Compound	Space group	Method	Magnetic moment [Bohr magnetons per atom]
PdAcSi<sub>3</sub>	I4mm, tetragonal	r²SCAN	0.00
antiperovskite PbSc<sub>3</sub>B	-	r²SCAN+rVV10	0.00
LuRhPd2	P4/mmm	r²SCAN	0.00
Ir<sub>2</sub>PaBa	Pmmn, orthorhombic	r²SCAN	0.00
orthorhombic arsenic pentoxide	-	r²SCAN	0.00
AgYSe<sub>2</sub>	P2<sub>1</sub>2<sub>1</sub>2<sub>1</sub>, orthorhombic	r²SCAN+rVV10	0.00
Ba5CaO6	P-3m1	r²SCAN	0.00
Ni3S4	P-3m1	GGA-PBE	0.00
CdAu<sub>5</sub>Nb	Cm, monoclinic	r²SCAN	0.00
NbGeSb	I4/mmm, tetragonal	GGA-PBE	0.00
HfGeO4	I41/a	r²SCAN	0.00
monoclinic Cu<sub>2</sub>SiS<sub>3</sub>	-	r²SCAN+rVV10	0.00